formula & space group & system & functional & remark & result \\
\hline
a-Al$_2$O$_3$ with a surface OH coverage of 7.2 per nm² & - & reaction OH* + imidazole → N2C3H3* + H2O, 1.11 nm² cell & HSE06-D3(BJ)//r2SCAN+rVV10 & r2SCAN+rVV10 missed its lab check on barriers; one patch of a glass that a learned potential made; other bonds change too; the slab has a lower form & activation barrier relative to the adsorbed state 1.42 eV; E$_{TS}$ relative to the separated reactants -0.09 eV \\
the reaction W(CH3)2(CH)* → W(CH3)2* + CH* on W(110) & - & - & harmonic transition-state theory on r2SCAN+rVV10//rev-vdW-DF2 & the same calculation in rev-vdW-DF2 missed its lab check on barriers; the saddle has no imaginary mode on a rigid slab; the barrier may be too low, as DFT didn't follow the whole path & log10 of the forward rate coefficient in s⁻¹ at 200 °C 7.8; log10 of the forward rate coefficient in s⁻¹ at 300 °C 8.6; log10 of the forward rate coefficient in s⁻¹ at 400 °C 9.1; log₁₀(k_−1/s⁻¹), reverse step, per site with θ = 1 for each reacting adsorbate, T = 300 °C 4.2 \\
the aqueous cleavage of the Ge-Ge bond of Ge(GeH3)3-GeH3 (a cluster model of germanium) by HF2⁻ & - & 3 further explicit waters, etchant at 1 mol/L, direct path with no adduct & PBE0-D3(BJ)/SMD//B3LYP-D4 & this method missed its lab check; no saddle was found, so a constrained structure stands in for it & ΔG(TS1) vs. separated reactants (Ge-F forms, Ge-Ge breaks, 25 °C) 176.1 kJ mol⁻¹ \\
alpha-quartz SiO$_2$ & P3$_2$21 & Pt on the Si site, charge +1, spin 1/2, about C2 symmetry, nucleus: O with 1 Si at 1.68 Å and 1 Pt at 1.83 Å, 1.83 Å from the atom with the most spin, mean of 2 alike & HSE06 & the ground state is unsure & ¹⁷O A-tensor eigenvalue of smallest magnitude 13.1 MHz; ¹⁷O A-tensor eigenvalue of intermediate magnitude 36.2 MHz; ¹⁷O principal hyperfine coupling constant (largest in magnitude) -43.4 MHz; A$_{iso}$^core(¹⁷O) 8.38 MHz \\